With r2SCAN+rVV10, we obtain for one Au adatom at the triangular-microfaceted B step of the Cu(111) surface a d(Cu)_min at the bottom of the step of 2.56 Å, a q_Bader at the step foot of -0.40 e and a Hirshfeld spin moment, absolute value, at the step's foot of 0.00 μB.